Calculated properties

## V2CrRbO7 [#13]
r2SCAN+U results
Λ_50 (r2SCAN+U phonon BTE, 300 K): 19.2 nm
relative weight of four-phonon processes in the scattering of heat-conducting phonons at 300 K (r2SCAN+U Boltzmann transport): 9.5 %

## ferropseudobrookite (Ti2FeO5)
r2SCAN+U results
Λ_50 (r2SCAN+U phonon BTE, 300 K): 54.2 nm
relative weight of four-phonon processes in the scattering of heat-conducting phonons at 300 K (r2SCAN+U Boltzmann transport): 8.3 %